a-SiO2 (4.1 OH/nm²), reaction [CHO2]* + Ru(tmm)(CO)3 → [CHO2]Ru(tmm)(CO)2* + CO (Ru(tmm)(CO)3 = tricarbonyl(trimethylenemethane)ruthenium) at a full inhibitor layer of HCOOH (bound by HCOOH + OH* → CHO2* + H2O; 4.1 per nm²), less one molecule per cell,, in-plane cell area 1.45 nm², pressure of the gas 10 Pa; transition-state theory on rev-vdW-DF2//r²SCAN+rVV10 (remark: not checked against measurements; an unconfirmed saddle; one patch of a glass that a learned potential made; the slab has a lower form; with estimated vibrations); Arrhenius activation energy referenced to the adsorbed state at 250 °C 1.68 eV; log10 of the rate constant from the adsorbed state in s⁻¹ at 250 °C -4.2; base-10 logarithm of the reverse rate coefficient in s⁻¹ at 250 °C 8.2; log10 γ (γ = reaction probability per collision) at 250 °C -18.4
bare Mo(110), ordered monolayer of the amine C12H27N (R-NH2 → RNH2*, R = dodecyl), 4.09 molecules per nm², 2 per cell; optB88-vdW on rev-vdW-DF2 geometries (remark: not checked against measurements); reaction energy per molecule relative to the uncoated surface and gas-phase molecules (negative = favorable) -2.39 eV
amorphous indium gallium zinc oxide with an atomic ratio of In:Ga:Zn = 5:1:3, H atom (of a hydroxyl; nearest O at 0.978 and 2.00 Å; its O has In at 2.18 Å (which has 6 O), Zn at 2.20 Å (6 O), In at 2.25 Å (6 O)) at interstitial H (charge +1; as a hydroxyl; nearest metals In at 2.6 Å, Zn at 2.6 Å, In at 2.6 Å, In at 2.6 Å and In at 2.7 Å); r2SCAN meta-GGA (remark: such values missed their lab check, which had only other elements; a learned potential made the glass); ²H quadrupole coupling C_Q (eQV_zz/h) 0.253 MHz; electric-field-gradient (EFG) asymmetry η 0.04
Nb(OH) + O⁻ channel of DEA to gaseous NbO(OH); ωB97M-V//ωB97X-D3(BJ) (remark: not checked against measurements); thermodynamic energy threshold E_thr at 0 K 5.91 eV
unimolecular decomposition MnI(CO)⁻ → I + Mn(CO)⁻ in vacuum; ωB97M-V//ωB97X-D3(BJ) (remark: not checked against measurements; spin-contaminated); energy of dissociation at 0 K 3.69 eV
O vacancy decorated with 2 F atoms near the amorphous HfO2/amorphous In2O3 interface, 0.6 Å from interface 1 on the amorphous In2O3 side; TASK (remark: one site in one model; shallow levels aren't counted); stable charge state at the a-In2O3 VBM 2 e; thermodynamically stable charge state for E_F at the a-In2O3 CBM 0.00 e
SiIN(C(CH3)(NCH3))(CH3) adsorbed on Ru/Si-terminated CsCl-type RuSi(110); rev-vdW-DF2; Bader charge on the adsorbate (net) -0.10 e; Δφ on adsorption at 0.97 nm² per adsorbate -1.14 eV; top harmonic vibrational frequency of the adsorbed species 3089 cm^-1
clean (100)-oriented TiN surface, O atom (bonded to N, and to Ti of the surface) of intact adsorbed N2O, θ = 0.86 nm⁻²; r²SCAN ΔSCF on r²SCAN+rVV10 geometries (remark: its lab check passed, but had no case like this; at best metastable, as a reacted form is lower); O 1s core-level binding energy (CLBE, Fermi-level reference, aligned to one measured peak) 531.51 eV
free-standing (101) slab of tetragonal (P42/nmc) HfO2 with 6 cation layers, uncapped and unpassivated, modeled in a 1×2 cell, hkl referred to a 3.6 × 3.6 × 5.2 Å unit cell; PBEsol on r²SCAN+rVV10 geometries (remark: not checked against measurements; it may have no barrier to the lower form; only metastable); specific surface energy (mean of both faces) 1.2 J/m2; energy measured from that of the bulk P21/c monoclinic structure 419.5 meV per cation; size of the vacuum-level shift from one face to the other 0.00 eV
amorphous InGaZnO4 (cooled at 3 K/ps), O atom (bonded to 1 In and 2 Ga at 1.86 to 2.27 Å), defect-free, quenched sample 1; r2SCAN meta-GGA (remark: such values missed their lab check; a learned potential made the glass); ¹⁷O QCC (C_Q) 5.88 MHz; electric-field-gradient (EFG) asymmetry η 0.23
aluminium (Al) (space group Fm-3m), [111] tensile test at a constant confining pressure of 4 GPa, other stresses relaxed, stress and strain measured from the hydrostatically compressed state; r2SCAN meta-GGA; minimum eigenvalue of the acoustic tensor at 12.5% tensile strain 15.3 GPa; minimum eigenvalue of the acoustic tensor at 15% tensile strain 10.3 GPa
glassy phosphosilicate network of composition Si32P4O74 with 0.125 P atoms per Si, one CH4 molecule; transition-state theory on rev-vdW-DF2 on r²SCAN+rVV10 geometries (remark: not checked against measurements; the glass is a bond-switching model; uncertain by an order of magnitude or more; a real film may be far more permeable; in some cells the gas only turns or shifts at the saddle, or counted from a lower form of the glass, or one of the path's saddles is unconfirmed, so the barrier may be too low); median log10 gas permeability over 5 cells (mol·m⁻¹·s⁻¹·Pa⁻¹, dilute limit, 25 °C) -40.7; median log10 gas permeability over 5 cells (mol·m⁻¹·s⁻¹·Pa⁻¹, dilute limit, 200 °C) -31.4; median log10 gas permeability over 5 cells (mol·m⁻¹·s⁻¹·Pa⁻¹, dilute limit, 400 °C) -26.6; median log10 gas permeability over 5 cells (mol·m⁻¹·s⁻¹·Pa⁻¹, dilute limit, 900 °C) -21.6
splitting of surface-bound MoOBr3 into surface-bound MoOBr2 and one bromine adatom on the (001) face of beta-Mo2N terminated by molybdenum and nitrogen; harmonic transition-state theory on RPBE//rev-vdW-DF2; log₁₀ of the forward rate constant k_f (s⁻¹) at 200 °C 10.3; log₁₀ of the forward rate constant k_f (s⁻¹) at 300 °C 10.8; log₁₀ of the forward rate constant k_f (s⁻¹) at 400 °C 11.1; log₁₀(k_−1/s⁻¹), reverse step, per site with θ = 1 for each reacting adsorbate, T = 300 °C 11.0
formation of Hf(SiH2F)F3 from HfF4 and SiH2 via gas-phase insertion; transition-state theory with Eckart tunneling on ωB97M-V//ωB97X-D3(BJ) (remark: this method missed its lab check on rates; in ωB97M-V at 300 °C it's limited by collisions, so only an upper bound; overstated, as the saddle lies below the reactants; may be far slower at low pressure); log₁₀ of the rate coefficient in cm³ molecule⁻¹ s⁻¹ at 100 °C in the high-pressure limit -9.4; log₁₀ of the rate coefficient in cm³ molecule⁻¹ s⁻¹ at 200 °C in the high-pressure limit -9.3; log₁₀ of the rate coefficient in cm³ molecule⁻¹ s⁻¹ at 300 °C in the high-pressure limit -9.3; log₁₀ of the rate coefficient in cm³ molecule⁻¹ s⁻¹ at 400 °C in the high-pressure limit -9.2
hydrogenated a-SiCN containing 39 atom % H (Si36N22C28H54 supercell), one HF molecule, bottleneck of a single cell, ring of 13 Si + 10 C + 3 N, center 2 Å from nearest unperturbed host atom, min. contact H–H 1.58 Å; r²SCAN on r²SCAN+rVV10 geometries (remark: not checked against measurements; the glass is a bond-switching model; for the intact gas, which may also react with the glass); bottleneck energy of the easiest permeation path through the glass, relative to the permeant in vacuum 0.12 eV; E_TS − E_min for diffusion (TS: highest point of the easiest path through the glass, min: lowest-energy site) 0.75 eV
AlPd(201) surface (space group P213), outer planes as cut: Al/Pd/Pd/Pd at depths of 0.0/0.2/0.4/0.8 Å; r²SCAN+rVV10//rev-vdW-DF2 (remark: not checked against measurements); E_vac − E_F 4.5 eV